| Compound | System | Method | Remark | Result |
|---|---|---|---|---|
| a-InGaZnO4 (cooling rate 3 K/ps) | O atom (neighbours Ga at 1.86 Å (which has 4 O), Zn at 2.00 Å (5 O), Zn at 2.09 Å (4 O), In at 2.11 Å (5 O); 3.54 Å from the defect) at interstitial H (charge -1; as H on metal; nearest metals Zn at 1.8 Å, In at 1.9 Å, Zn at 2.5 Å, In at 3.4 Å and Zn at 3.5 Å) | r²SCAN | such values missed their lab check; a learned potential made the glass; usually not the lowest form at this charge; includes a lasting rearrangement of the glass | ¹⁷O quadrupolar coupling constant C_Q -2.30 MHz; EFG tensor asymmetry 0.65 |
| α-quartz SiO2 | O_i-Ge_Si pair, charge +2, spin 1, about C1 symmetry, nucleus: O with 2 Si at 1.62 Å, 2.93 Å from the atom with the most spin | DD-PBE0 on HSE06 geometries | - | a_iso(¹⁷O) -1.34 MHz; A_dip(¹⁷O) (A∥ = A_iso + 2A_dip) -0.69 MHz; ¹⁷O quadrupole coupling constant -5.41 MHz; spin density integrated over the atom's Voronoi cell 0.004 electrons |
| an N vacancy near the interface of pseudomorphic Al0.25Ga0.75N on GaN(0001) | 3.6 Å into the GaN from interface 2, the N face, (000-1), of GaN against Al0.25Ga0.75N, at a site bonded to 4 Ga | HSE06 | one site in one model | total spin magnetization in charge state 0 1 μ_B; shortest distance between Ga atoms on opposite sides of the vacancy, charge state 0 2.93 Å; maximum on-site spin moment from Hirshfeld partitioning, on Ga, charge state 0 0.16 μ_B |
| gas-phase dissociation SnH3(SMe)⁺ → SnH3⁺ + SMe | - | ωB97M-V//ωB97X-D3(BJ) | not checked against measurements | ΔE of dissociation at 0 K 1.88 eV |